With r2SCAN meta-GGA, we obtain for ZnO in the P63mc structure containing 5.9×10²⁰ tantalum impurities per cubic centimeter on 1.39% of the zinc lattice positions (periodic array of neutral dopants, at the undoped r2SCAN lattice, site symmetry 3m, no spin-orbit coupling) (remark: the same calculation in HSE06 missed its lab check; another form is close in energy, and other methods may prefer it) a Fermi level above the valence band edge of 2.259 eV, a rise of the absorption edge of 1.114 eV, an optical effective mass of the electrons of 0.451 m_e and a unscreened plasma energy of 1.34 eV.

With HSE06 on r2SCAN geometries, we obtain for In2O3 (Ia-3) with Br on 2.08% of the O sites (9.5×10²⁰ cm⁻³) (periodic array of neutral dopants, at the undoped r2SCAN lattice, no spin-orbit coupling) (remark: this method missed its lab check) a Fermi level above the valence band edge of 3.730 eV, a rise of the absorption edge of 1.156 eV, an optical effective mass of the electrons of 0.370 m_e and a unscreened plasma energy of 1.89 eV.

With LAK on r2SCAN geometries, we obtain for Si-substituted AlAs (F-43m, 1.56% Si occupancy on the Al site, 3.4×10²⁰ cm⁻³) (periodic array of neutral dopants, at the undoped r2SCAN lattice, no spin-orbit coupling) (remark: the same calculation in HSE06 missed its lab check) a Fermi level above the valence band edge of 2.316 eV, an optical effective mass of the electrons of 0.429 m_e and a unscreened plasma energy of 1.05 eV.